Formula, Symmetry, Theory, Result
KAg2F3, "Cmc21, No. 36", r²SCAN shifted to the HSE06 gap, refractive index at long wavelengths 1.72; electronic permittivity 2.96; refractive index at 589 nm 1.76; birefringence at long wavelengths 0.025; birefringence at 589 nm 0.028; onset of direct absorption at 1 per μm 3.52 eV
Ba3PtS2, Immm, r²SCAN+rVV10 shifted to the HSE06 gap, refractive index at long wavelengths 2.52; electronic permittivity 6.35; refractive index at 589 nm 2.85; birefringence at long wavelengths 0.063; birefringence at 589 nm 0.147; onset of direct absorption at 1 per μm 2.58 eV
NaLi2AsO4, Pmn21, r²SCAN shifted to the HSE06 gap, refractive index at long wavelengths 1.61; electronic permittivity 2.60; refractive index at 589 nm 1.63; birefringence at long wavelengths 0.010; birefringence at 589 nm 0.011; Abbe number 58
Rb2PbUO6, Fm-3m, r²SCAN shifted to the HSE06 gap, refractive index at long wavelengths 2.23; electronic permittivity 4.96; refractive index at 589 nm 2.37; Abbe number 9.3; onset of direct absorption at 1 per μm 2.95 eV; theoretical onset above band gap 0.03 eV
V(BF4)F, "C2/c, No. 15", r²SCAN+U shifted to the HSE06 gap, refractive index at long wavelengths 1.39; electronic permittivity 1.93; refractive index at 589 nm 1.40; birefringence at long wavelengths 0.040; birefringence at 589 nm 0.043; Abbe number 91
Ba6BiSb2P, "P21/c, No. 14", r²SCAN+rVV10 shifted to the HSE06 gap, refractive index at long wavelengths 2.87; electronic permittivity 8.21; refractive index at 589 nm 3.82; birefringence at long wavelengths 0.093; birefringence at 589 nm 0.247; onset of direct absorption at 1 per μm 1.37 eV
KBaBiO4, "I4mm, No. 107", r²SCAN shifted to the HSE06 gap, refractive index at long wavelengths 2.02; electronic permittivity 4.09; refractive index at 589 nm 2.13; birefringence at long wavelengths 0.097; birefringence at 589 nm 0.110; onset of direct absorption at 1 per μm 2.87 eV
GdUH2I4, "P-6m2, No. 187", r²SCAN+rVV10 shifted to the HSE06 gap, refractive index at long wavelengths 2.32; electronic permittivity 5.40; refractive index at 589 nm 2.73; birefringence at long wavelengths 0.109; birefringence at 589 nm 0.676; onset of direct absorption at 1 per μm 1.90 eV
KLu(SeO4)2, "R-3, No. 148", r²SCAN shifted to the HSE06 gap, refractive index at long wavelengths 1.69; electronic permittivity 2.84; refractive index at 589 nm 1.70; birefringence at long wavelengths 0.017; birefringence at 589 nm 0.018; Abbe number 55
RbLi3Pa4O12, Im-3, r²SCAN shifted to the HSE06 gap + spin-orbit coupling, refractive index at long wavelengths 1.98; electronic permittivity 3.92; refractive index at 589 nm 2.02; Abbe number 37; onset of direct absorption at 1 per μm 4.91 eV; theoretical onset above band gap 0.37 eV
K2Au2SnS4, "P-1, No. 2", r²SCAN+rVV10 shifted to the HSE06 gap, refractive index at long wavelengths 2.26; electronic permittivity 5.09; refractive index at 589 nm 2.38; birefringence at long wavelengths 0.146; birefringence at 589 nm 0.153; Abbe number 13
La6FeSn2S14, "P3, No. 143", r²SCAN shifted to the HSE06 gap, refractive index at long wavelengths 2.37; electronic permittivity 5.61; refractive index at 589 nm 2.46; birefringence at long wavelengths 0.023; birefringence at 589 nm 0.026; Abbe number 21
CrSnIrO6, "P42nm, No. 102", r²SCAN+U shifted to the HSE06 gap, refractive index at long wavelengths 2.93; electronic permittivity 8.60; refractive index at 589 nm 3.12; birefringence at long wavelengths 0.023; birefringence at 589 nm 0.563; onset of direct absorption at 1 per μm 1.17 eV
ordered Cs0.5Rb0.5HgF4, "I-4, No. 82", r²SCAN shifted to the HSE06 gap, refractive index at long wavelengths 1.76; electronic permittivity 3.09; refractive index at 589 nm 2.04; birefringence at long wavelengths 0.374; birefringence at 589 nm 0.745; onset of direct absorption at 1 per μm 2.27 eV
Ba2EuO3Br, P4/nmm, r²SCAN shifted to the HSE06 gap, refractive index at long wavelengths 1.83; electronic permittivity 3.36; refractive index at 589 nm 1.86; birefringence at long wavelengths 0.016; birefringence at 589 nm 0.028; Abbe number 37
K3Tb2BiTe6, "C2/m, No. 12", r²SCAN+rVV10 shifted to the HSE06 gap, refractive index at long wavelengths 2.70; electronic permittivity 7.29; refractive index at 589 nm 3.07; birefringence at long wavelengths 0.226; birefringence at 589 nm 0.387; Abbe number 5.0